Simulation summary

At the r2SCAN+rVV10 level, BeGaI3 (Ama2) shows a mean Bader charge (Be) of 1.61 e, a mean Bader charge (Ga) of 0.57 e and a mean Bader charge (I) of -0.73 e.
At the r2SCAN+rVV10 level, TlCaYCl6 (P-31c) shows a mean Bader charge (Tl) of 0.80 e, a mean Bader charge (Ca) of 1.60 e, a mean Bader charge (Y) of 2.18 e and a mean Bader charge (Cl) of -0.76 e.
According to r2SCAN+rVV10, BiAtBr4 (C2/c) has a mean Bader charge (Bi) of 1.51 e, a mean Bader charge (At) of 0.32 e and a mean Bader charge (Br) of -0.46 e.
At the DFT (r2SCAN) level, CaNi6Sb4 (P-6m2) shows a mean Bader charge (Ca) of 1.35 e, a mean Bader charge (Ni) of -0.13 e and a mean Bader charge (Sb) of -0.14 e.
At the DFT (r2SCAN) level, AuScO2 (R-3m) shows a mean Bader charge (Au) of 0.42 e, a mean Bader charge (Sc) of 2.10 e and a mean Bader charge (O) of -1.26 e.
According to r2SCAN+rVV10, BaSr2InO (P4/mmm) has a mean Bader charge (Ba) of 1.10 e, a mean Bader charge (Sr) of 1.30 e, a mean Bader charge (In) of -2.16 e and a mean Bader charge (O) of -1.54 e.
At the DFT (r2SCAN) level, ordered PtIn0.5Al0.5 (Pmmm) shows a mean Bader charge (Pt) of -1.49 e, a mean Bader charge (In) of 0.75 e and a mean Bader charge (Al) of 2.23 e.
At the DFT (r2SCAN) level, YVO4 (I4_1/amd) shows a mean Bader charge (Y) of 2.32 e, a mean Bader charge (V) of 2.27 e and a mean Bader charge (O) of -1.15 e.